Calculated properties

r2SCAN predicts that monoclinic Ga₄Al₂N₄SbP (Cm) (remark: doubtful: the cell and its end members may not have kept one structure) has an energy of mixing from Ga2AlN2P and Ga2AlN2Sb in the Imm2 structure of 39.99 meV/atom.